Calculated properties

We ran RPBE + dilute-defect thermodynamics on Ru2Si in Pnma (Si-rich by 0.2 at.%) (remark: the same calculation in r2SCAN missed its lab check on diffusion in compounds; a lower path may exist) and found that its effective activation energy at 300 °C of diffusion by the Ru antisite-vacancy pair, formation plus migration (along c) is 8.12 eV, its effective activation energy at 300 °C of diffusion by the Si antisite-vacancy pair, formation plus migration (along c) is 2.18 eV, its effective activation energy at 300 °C of diffusion by the divacancy, formation plus migration (along c) is 5.49 eV and its effective activation energy at 300 °C of diffusion by the Si interstitial, formation plus migration (along c) is 2.97 eV.
We ran PBE0-D3(BJ) on the gas-phase reaction Zn(N(CH3)2)(C2H5) → ZnH(C2H5) + CH3NCH2 (remark: not checked against measurements) and found that its reaction enthalpy at 298 K is 113.2 kJ/mol and its reaction entropy at 298 K and 1 bar is 146 J/(mol K).
When an O atom (neighbours Ga at 1.91 Å (which has 4 O), Zn at 2.04 Å (4 O), In at 2.19 Å (5 O), In at 2.40 Å (4 O); 2.81 Å from the defect) at interstitial H (charge -1; as H on metal; nearest metals In at 1.8 Å, Ga at 2.7 Å, Zn at 2.8 Å, Ga at 3.1 Å and In at 3.3 Å) in InGaZnO4 in a low-density amorphous state at 4.75 g/cm³ is calculated with r²SCAN ΔSCF (remark: not checked against measurements; a learned potential made the glass; usually not the lowest form at this charge; without the cell's charged background, about 0.2 eV higher per unit of positive charge), the core-level O 1s binding-energy shift (relative to its element's mean in the defect-free film) is 0.12 eV.
We ran PBEsol ΔSCF on r²SCAN+rVV10 geometries on a surface Ru atom (bonded to 4 H and 9 Ru; 0.1 Å above the adsorbate-free surface's top heavy atom) beside intact adsorbed NH on Ru(0001), with a full layer of H in fcc hollows (coverage 0.99 per nm²) (remark: at best metastable, as a reacted form is lower; a bond of the surface opens) and found that its core-level Ru 3d5/2 binding energy (from the Fermi level, calibrated to one measured line) is 279.87 eV and its core-level Ru 3d5/2 binding-energy shift (relative to the substrate's own line) is -0.12 eV.
When an isolated 1.21 nm thick (110) slab of metallic rhodium in Fm-3m (at 300 K, for charge transport in the [1-10] direction in a slab of 9 atomic planes) is calculated with PBEsol + non-self-consistent spin-orbit coupling on rescaled r²SCAN geometries (remark: not checked against measurements; functionals differ widely on its moments), the ballistic conductance per width is 25.6 G₀/nm, the ballistic conductance per cross-sectional area is 1.65 ×10¹⁵ S/m², the ratio to the bulk's ballistic conductance per area is 0.723 and the ratio to the bulk's conductivity (at the same constant relaxation time) is 0.518.
We ran ωB97M-V//ωB97X-D3(BJ) on gaseous SiH3SiH2N(CH(CH3)2)CHCH3 (remark: not checked against measurements) and found that its adiabatic ionization energy is 5.05 eV.
When Sn on Si's site next to a vacancy of Si in diamond cubic Si in Fd-3m (charge -1, spin 1/2, about C2h symmetry, nucleus: Sn with 6 Si at 2.81 to 2.84 Å, part of the defect, 2.84 Å from the atom with the most spin) is calculated with r²SCAN on HSE06 geometries (remark: sensitive to the k-mesh), the net spin on the atom (in its Voronoi cell) is -0.013 electrons.
We ran binary-encounter-Bethe (BEB) theory on Hartree-Fock orbitals with an ωB97M-V threshold on gaseous ZnMe2(NCMe) (name: (acetonitrile)dimethylzinc) (remark: not checked against measurements) and found that its total electron-impact ionization cross section at 10 eV is 0.284 Å², its total electron-impact ionization cross section at 12 eV is 0.823 Å², its total electron-impact ionization cross section at 15 eV is 2.26 Å², its total electron-impact ionization cross section at 20 eV is 5.38 Å², its total electron-impact ionization cross section at 30 eV is 10.2 Å² and its total electron-impact ionization cross section at 50 eV is 14.2 Å².
We ran PBEsol on Sm-substituted polar orthorhombic HfO2 with Sm on 12.5% of cation sites and 3.12% of the O sites vacant to compensate it (zero pressure, single Hf28Sm4O62 SQS realization, uniform (no nucleation or domain walls) switching via Pbcm with through-plane O displacement past the cations) (remark: the same calculation in r2SCAN+rVV10 missed its lab check; real films switch at far lower fields) and found that its intrinsic coercive field from the path's steepest slope (forward) is 21.9 MV/cm and its intrinsic coercive field from the path's steepest slope (backward) is 29.8 MV/cm.
When the reaction Mo(C6H6)2 → C12H11Mo* + H* (by C-H scission) at a full inhibitor layer of acetic acid (bound by AcOH → C2H3O2* + ½ H2; 7.4 per nm²), less one molecule per cell, on bare W(110) (1.48 nm² cell, gas at 10 Pa) is calculated with transition-state theory on rev-vdW-DF2//r²SCAN+rVV10 (remark: not checked against measurements; a higher saddle may lie on the way; a lower path may exist; a product has no bond to the surface, and might desorb; a spectator ligand has slipped on or left its metal; a structure isn't fully relaxed; with estimated vibrations), the log10 of the net rate per site in s⁻¹, ignoring competing reactions (150 °C) is -47.8, the log10 of the net rate per site in s⁻¹, ignoring competing reactions (250 °C) is -38.8 and the log10 of the net rate per site in s⁻¹, ignoring competing reactions (350 °C) is -32.6.
We ran scalar-relativistic MP2 on the isolated neutral Ge–Sr diatomic system (lowest-lying state found, measured from the free-atom dissociation limit) (remark: not checked against measurements) and found that its interaction energy (0.9 Å apart) is 226.4 eV, its interaction energy (1 Å apart) is 148.5 eV, its interaction energy (1.1 Å apart) is 99.15 eV, its interaction energy (1.2 Å apart) is 66.63 eV, its interaction energy (1.3 Å apart) is 44.92 eV and its interaction energy (1.4 Å apart) is 30.41 eV.
We ran PBE0-D3(BJ)/SMD//B3LYP-D4 on the cleavage of the Ga–P bond by H3PO4 in water for the GaCl2(H2O)-PH2 cluster model of GaP (3 added explicit waters, c(etchant) = 1 mol/L, via initial addition of the new group to the metal) (remark: this method missed its lab check; the metal has fewer neighbors than in many solids, so may react far more easily than its film; the metal may hold too few waters; ωB97M-V's barriers on metals are below measured ones) and found that its Gibbs energy barrier at 25 °C (largest rise from the reactants or any minimum reached first) is 40.4 kJ/mol and its log10 of the Eyring rate per bond in s⁻¹ (25 °C, 1 mol/L of etchant) is 5.7.
When an ordered monolayer of the thiol C4H10S (R-SH → RS* + ½ H2, R = butyl) on bare TiN(100) (3.2 molecules per nm², 2 per cell) is calculated with r²SCAN+rVV10 on rev-vdW-DF2 geometries (remark: this kind of calculation missed its lab check; such changes were mostly too negative), the change in work function on coating is 0.96 eV.
We ran rev-vdW-DF2 on the I2 adsorbate on the Ni/Si-terminated NiSi(111) facet (remark: some starts fell apart, so it may be short-lived) and found that its zero-point energy change on adsorption is 0.01 eV, its net Bader charge on the adsorbate is -0.29 e, its work function change on adsorption (one adsorbate per 1.16 nm²) is 0.95 eV and its highest harmonic wavenumber of the adsorbate is 127 cm-1.
We ran PBE0-D3(BJ)//ωB97X-D3(BJ) on the dissociative attachment process e + RhBr3 → Br + RhBr2⁻ in the gas phase (remark: not checked against measurements; a ground state's spin is unsure) and found that its thermochemical threshold energy at 0 K is -1.59 eV.
When an O atom (bonded to 2 In and 1 Ga at 1.83 to 2.15 Å) in amorphous In-Ga-Zn oxide (In:Ga:Zn = 5:1:3) (defect-free, quenched sample 3) is calculated with HSE06 on r²SCAN geometries (remark: such values missed their lab check; a learned potential made the glass), the quadrupole coupling C_Q of ¹⁷O is 4.42 MHz.
When one N-for-Si substitution 0.6 Å deep in C54-type TiSi2(111) with Si termination (a < b < c setting, N relaxes off-site) is calculated with r²SCAN+rVV10 on rescaled rev-vdW-DF2 geometries (remark: the same calculation in rev-vdW-DF2 missed its lab check on pure metals; the clean surface is partly reconstructed; metastable, as a structure with a displaced host atom lies lower), the substitution energy (N taken from gaseous NH3 minus 3/2 H2, Si returned to solid Si) is 0.74 eV.
When As on Si's site next to interstitial O in 4H-SiC in P63mc (4H polytype, charge +1, C1 symmetry) is calculated with r2SCAN, the bond length O-C (at the defect) is 1.381 Å and the net spin moment is 0 μB.
When a free-standing 0.8 nm diameter [100] nanowire of CuAl2 in I4/mcm (21 atoms per repeat, as Al14Cu7) is calculated with RPBE on rescaled r²SCAN geometries, the density of states at the Fermi level is 0.317 states/(eV atom).
When an O atom (bonded to 4 In; 3.40 Å from the defect) at interstitial H (charge -1; as a hydroxyl; nearest metals In at 2.6 Å, In at 2.6 Å, In at 2.8 Å, In at 2.9 Å and In at 3.0 Å) in amorphous In2O3 is calculated with HSE06 on r²SCAN geometries (remark: such values missed their lab check; a learned potential made the glass; it may ionize in a larger cell; metals trap two of the electrons, and in HSE06 such forms are almost never as stable as charge +1; includes a lasting rearrangement of the glass), the quadrupole coupling C_Q of ¹⁷O is 2.81 MHz.
We ran r2SCAN on a B-for-O substitution (B_{O}) in α-aluminium oxide and found that its distance from the B atom to its nearest neighbour, O (charge +5) is 1.47 Å, its displacement of the B atom from the lattice site (charge +5) is 2.37 Å, its distance from the B atom to its nearest neighbour, O (charge +3) is 1.42 Å, its displacement of the B atom from the lattice site (charge +3) is 1.39 Å, its distance from the B atom to its nearest neighbour, O (charge +2) is 1.51 Å and its displacement of the B atom from the lattice site (charge +2) is 1.22 Å.
When Hf0.5Zr0.5O2:La,Ge (P21/c monoclinic), La on 6.25% and Ge on 3.12% of cation sites, compensating vacancies on 1.56% of O sites (fully relaxed Zr15Hf14La2GeO63 supercell, one special quasi-random structure) is calculated with LDA (remark: not checked against measurements), the shortest edge of the pseudocubic cell is 5.096 Å, the middle edge of the pseudocubic cell is 5.166 Å and the longest edge of the pseudocubic cell is 5.262 Å.
When a W atom (bonded to 1 O at 2.04 Å and 8 W at 2.60 to 3.27 Å; in the electrode's outer plane that the polarization points towards) in a stack of orthorhombic Hf0.5Zr0.5O2 between W(001) electrodes is calculated with PBEsol ΔSCF on r²SCAN geometries (remark: atoms' shifts narrowly missed their lab check; one small model of the interface), the core-level W 4f7/2 binding energy (from the Fermi level, calibrated to one measured line) is 31.28 eV, the core-level W 4f binding-energy shift (relative to the mean line inside the electrode) is 0.24 eV, the initial-state part of the W 4f shift (relative to the mean line inside the electrode) is 0.46 eV and the final-state (screening) part of the W 4f shift (relative to the mean line inside the electrode) is -0.22 eV.
When the reaction O-H* + MoO2Cl2 → O-MoO2Cl* + HCl at a full inhibitor layer of pyridine (bound by pyridine → pyridine*; 2.1 per nm²), less one molecule per cell, on a-SiO2 slab with 4.1 surface OH per nm² (1.45 nm² supercell, gas pressure 10 Pa) is calculated with transition-state theory on HSE06-D3(BJ)//r²SCAN+rVV10 (remark: not checked against measurements; one patch of a glass that a learned potential made; the slab has a lower form; with estimated vibrations), the Arrhenius activation energy of the reaction from the adsorbed state (400 °C) is 0.89 eV, the log10 of the rate constant of the reaction from the adsorbed state in s⁻¹ (400 °C) is 6.6, the log10 of the reverse rate constant in s⁻¹ (400 °C) is 11.6 and the log10 of the reaction probability per collision (400 °C) is -3.2.
When H interstitial in amorphous In-Ga-Zn-O (In:Ga:Zn = 2:1:1) (171-atom supercell, sample 1, EF at the CBM, referenced to ½H2) is calculated with DD-PBE0 (remark: a learned potential made the glass; the activation energy is too high, to judge by measurements), the lowest formation energy plus long-range migration barrier (charge +1) is 0.48 eV.
We ran LC-ωPBE-D3(BJ)/SMD//B3LYP-D4 on the breaking of the B–F bond of [B(OH)3-F]⁻(aq) by a water molecule with the aid of HF (reactants plus 3 explicit H2O, etchant conc. 1 M, dissociative mechanism) (remark: this method missed its lab check) and found that its Gibbs energy of the product complex relative to the separated reactants (25 °C) is 31.8 kJ/mol.
We ran rev-vdW-DF2 on Al(CH3)* + H* → Al* + CH4* on Al/Co-terminated CoAl(110) (remark: this method puts whole depositions too far uphill) and found that its reaction energy (each species adsorbed separately) is 0.99 eV.
We ran HSE06 on an interstitial Al atom (Al_{i}) in α-bismuth(III) telluride (atoms exchanged with reservoirs of the pure elements) (remark: a lower state may be missing; not checked against measurements) and found that its formation energy with Fermi level in mid gap is -0.10 eV, its most stable charge with Fermi level in mid gap is 3 e, its formation energy with Fermi level at valence band top (charge +3) is -1.35 eV and its formation energy with Fermi level at valence band top (charge +1) is -0.31 eV.
We ran scalar-relativistic Hartree-Fock on an isolated pair of neutral Be and Te atoms (lowest electronic state found, head-on collision, by centre-of-mass energy) (remark: not checked against measurements) and found that its distance of closest approach (at 1 eV) is 1.720 Å, its distance of closest approach (at 3 eV) is 1.599 Å, its distance of closest approach (at 10 eV) is 1.386 Å, its distance of closest approach (at 30 eV) is 1.119 Å, its distance of closest approach (at 100 eV) is 0.817 Å and its distance of closest approach (at 300 eV) is 0.591 Å.
When an O atom (in C2H3O2; bonded to C, and to Hf of the surface; one of 2 alike) of reacted acetic acid (split into C2H3O2 (on Hf) and H (on O)) on bare monoclinic HfO2(-111) (coverage 0.76 per nm²) is calculated with HSE06 ΔSCF on r²SCAN+rVV10 geometries (remark: its lab check passed, but had no case like this; other products may be lower), the core-level O 1s binding energy (from the vacuum level of the adsorbate-free surface, calibrated to one measured line) is 537.25 eV and the core-level O 1s binding-energy shift (relative to the substrate's own line) is 1.77 eV.
We ran ωB97M-V//ωB97X-D3(BJ) on the gas-phase dissociative ionization e⁻ + Ru(CO)3(OH2) → Ru(CO)2(OH2)⁺ + CO + 2 e⁻ (remark: not checked against measurements; far from the other functionals) and found that its thermochemical threshold energy at 0 K is 8.03 eV.
When one Cr atom on free-standing monolayer 1H-WSe2 with O in place of one Se of the upper face is calculated with r²SCAN+rVV10 (remark: this method missed its lab check), the binding energy (at its deepest site, against the free atom, positive if bound) is 1.10 eV, the energy relative to the free atom (at the transition state for passing through) is 1.33 eV, the energy relative to bulk Cr (at its deepest site) is 2.65 eV, the energy relative to bulk Cr (at the transition state for passing through) is 5.08 eV, the energy relative to an adatom on the pristine sheet (at its deepest site) is -0.21 eV and the energy relative to an adatom on the pristine sheet (at the transition state for passing through) is 2.22 eV.